Compound	Space group	Case	Functional	Remark	Substitutional energy [eV]
GeI₂Sr₄Te	P2/m	As_Ge, 1 of 4 replaced	DFT-PBEsol	-	-1.6
Al₂Ga₆NP₇	R3m	S_P (site 3 of 7), 1 of 21 replaced	r²SCAN+D4	-	0.1
HgO₂Sr	R3̄m	In_Hg, 1 of 7 replaced	DFT-r2SCAN	-	0.1
purple plague (Al₂Au)	Fm3̄m	Pb_Al, 1 of 16 replaced	DFT (LDA)	doubtful: it includes the strain energy of another functional's geometry	1.6
orthorhombic PtSi	Pnma	Nb substituting for Si, 1 in 16	SCAN	doubtful: it includes the strain energy of another functional's geometry	1.2
Mg₅Ni	P6̄2m	Ca_Mg (next to 10 Mg and 2 Ni), 1 of 30 replaced	DFT-PBEsol	-	0.5
Al₄As₄GaN	Cm	Te_As (site 1 of 4), 1 of 20 replaced	DFT-PBEsol	-	0.6
B2 CoGa	Pm-3m	Si substituting for Ga, 1 in 16	DFT-PBEsol	-	-0.5
Ag₃Pt	Pm3̄m	Pd_Pt, 1 of 8 replaced	rSCAN	doubtful: it includes the strain energy of another functional's geometry	-0.2
Al₄As₂Ga₃Sb₅	P1	Sn_Al (site 3 of 4), 1 of 8 replaced	DFT-PBEsol	doubtful	0.9
In₂MgRu	Cmcm	Fe_Ru, 1 of 6 replaced	r²SCAN+rVV10	-	0.8
HfRhScZn	P4mm	Li_Zn, 1 of 8 replaced	DFT-HSE06	doubtful: the cells may differ in a second way, such as a distortion that only some of them made, so their differences needn't come from the stated change	0.9
AlAs₄BGa₂	Cm	S_As (site 1 of 4), 1 of 36 replaced	mBEEF	doubtful: it includes the strain energy of another functional's geometry	0.2
K₂O₆RuSc	Fm3̄m	Lu_Sc, 1 of 4 replaced	rev-vdW-DF2	doubtful: it includes the strain energy of another functional's geometry	0.1
B2 AlIr	-	Ni_Ir, 1 of 16 replaced	DFT (LDA)	doubtful: it includes the strain energy of another functional's geometry	0.7
MgMn₂O₈	-	Re_Mn in a sheet, 1 of 6 replaced	DFT-HSE06	doubtful: it includes the strain energy of another functional's geometry	-5.0